Calculations on an O atom (bonded to 4 Zn; 3.88 Å from the defect) at interstitial H (charge -1; as a hydroxyl; nearest metals Zn at 2.4 Å, Ga at 2.4 Å, Zn at 2.5 Å, Zn at 2.7 Å and Zn at 2.7 Å) in amorphous Ga-Zn-O with Ga:Zn = 1:5 with r²SCAN (remark: not checked against measurements; a learned potential made the glass; metals trap two of the electrons, and in HSE06 such forms are almost never as stable as charge +1; includes a lasting rearrangement of the glass; without the cell's charged background, about 0.2 eV higher per unit of positive charge; with the core hole its sign may differ) yield an initial-state O 1s binding-energy shift (relative to its element's mean in the defect-free film) of -0.20 eV and an initial-state O 1s binding-energy shift (relative to the same atom without the defect) of 0.24 eV.
With r²SCAN, we obtain for an O atom (bonded to 2 In and 2 Zn; 3.94 Å from the defect) at an O vacancy (charge +2; the missing O was bonded to 2 In, 1 Ga and 1 Zn; nearest metals Zn at 2.3 Å, Ga at 2.3 Å, In at 2.4 Å, In at 2.4 Å and Zn at 3.7 Å) in amorphous InGaZnO4 (cooled at 3 K/ps) (remark: not checked against measurements; a learned potential made the glass; without the cell's charged background, about 0.2 eV higher per unit of positive charge; with the core hole its sign may differ) an initial-state O 1s binding-energy shift (relative to its element's mean in the defect-free film) of -0.02 eV and an initial-state O 1s binding-energy shift (relative to the same atom without the defect) of -0.10 eV.
With r²SCAN, we obtain for an O atom (bonded to 1 In and 2 Zn; 2.51 Å from the defect) at interstitial H (charge -1; as H on metal; nearest metals Ga at 1.6 Å, Zn at 1.8 Å, In at 2.5 Å, Zn at 2.7 Å and Ga at 3.1 Å) in amorphous multicomponent oxide with In, Ga and Zn cations in a mole ratio of 4:1:1 (remark: not checked against measurements; a learned potential made the glass; usually not the lowest form at this charge; includes a lasting rearrangement of the glass; without the cell's charged background, about 0.2 eV higher per unit of positive charge; with the core hole its sign may differ) an initial-state O 1s binding-energy shift (relative to its element's mean in the defect-free film) of -0.88 eV and an initial-state O 1s binding-energy shift (relative to the same atom without the defect) of -0.14 eV.
With r²SCAN, we obtain for an O atom (bonded to 2 In and 2 Ga; 3.62 Å from the defect) at an O vacancy holding one H (charge +1; as H on metal; the missing O was bonded to 3 In; nearest metals In at 2.1 Å, In at 2.3 Å, In at 2.5 Å, Zn at 3.4 Å and In at 3.5 Å) in amorphous multicomponent oxide with In, Ga and Zn cations in a mole ratio of 5:1:6 (remark: not checked against measurements; a learned potential made the glass; without the cell's charged background, about 0.2 eV higher per unit of positive charge; with the core hole its sign may differ) an initial-state O 1s binding-energy shift (relative to its element's mean in the defect-free film) of 0.90 eV and an initial-state O 1s binding-energy shift (relative to the same atom without the defect) of -0.03 eV.
Calculations on an O atom (bonded to 4 Zn; 3.07 Å from the defect) at interstitial H (charge +1; as a hydroxyl; nearest metals Zn at 2.4 Å, Zn at 2.5 Å, In at 2.7 Å, In at 2.7 Å and Zn at 3.0 Å) in amorphous In-Zn-O with In:Zn = 1:2 with r²SCAN (remark: not checked against measurements; a learned potential made the glass; without the cell's charged background, about 0.2 eV higher per unit of positive charge; with the core hole its sign may differ) yield an initial-state O 1s binding-energy shift (relative to its element's mean in the defect-free film) of 0.26 eV and an initial-state O 1s binding-energy shift (relative to the same atom without the defect) of 0.10 eV.
With r²SCAN, we obtain for an O atom (bonded to 3 In and 1 Ga; 2.72 Å from the defect) at an O vacancy holding one H (charge +1; as H on metal; the missing O was bonded to 3 In and 1 Ga; nearest metals Ga at 1.8 Å, In at 2.2 Å, In at 2.3 Å, In at 2.8 Å and Ga at 3.4 Å) in amorphous In-Ga oxide (In:Ga = 3:1) (remark: not checked against measurements; a learned potential made the glass; without the cell's charged background, about 0.2 eV higher per unit of positive charge; with the core hole its sign may differ) an initial-state O 1s binding-energy shift (relative to its element's mean in the defect-free film) of -0.07 eV and an initial-state O 1s binding-energy shift (relative to the same atom without the defect) of 0.07 eV.
Calculations on an O atom (neighbours Ga at 1.82 Å (which has 4 O), Ga at 1.86 Å (4 O), Ga at 2.13 Å (5 O); 3.87 Å from the defect) at an O vacancy holding one H (charge -1; as H on metal; the missing O was bonded to 3 Ga; nearest metals Ga at 1.7 Å, Ga at 1.9 Å, Ga at 2.1 Å, Ga at 3.1 Å and Ga at 3.3 Å) in amorphous form of Ga2O3 with r²SCAN (remark: not checked against measurements; a learned potential made the glass; metals trap two of the electrons; includes a lasting rearrangement of the glass; without the cell's charged background, about 0.2 eV higher per unit of positive charge; with the core hole its sign may differ) yield an initial-state O 1s binding-energy shift (relative to its element's mean in the defect-free film) of 0.09 eV and an initial-state O 1s binding-energy shift (relative to the same atom without the defect) of 0.36 eV.
With r²SCAN, we obtain for an O atom (bonded to 1 Ga and 2 Zn; 3.03 Å from the defect) at an O vacancy holding one H (charge -1; as H on metal; the missing O was bonded to 2 Ga and 1 Zn; nearest metals Ga at 1.9 Å, Zn at 2.1 Å, Ga at 2.6 Å, Zn at 3.0 Å and Zn at 3.1 Å) in amorphous Ga-Zn oxide (Ga:Zn = 1:1) (remark: not checked against measurements; a learned potential made the glass; metals trap two of the electrons; without the cell's charged background, about 0.2 eV higher per unit of positive charge; with the core hole its sign may differ) an initial-state O 1s binding-energy shift (relative to its element's mean in the defect-free film) of -0.80 eV and an initial-state O 1s binding-energy shift (relative to the same atom without the defect) of -0.06 eV.